H–Xe pair (neutral atoms, isolated), lowest electronic state found, interaction energy divided by the bare nuclear Coulomb repulsion by scalar-relativistic r2SCAN (remark: not checked against measurements) → screening function (0.6 Å apart) 0.0665, screening function (0.7 Å apart) 0.0494, screening function (0.8 Å apart) 0.0365, screening function (0.9 Å apart) 0.0268, screening function (1 Å apart) 0.0199, screening function (1.1 Å apart) 0.0149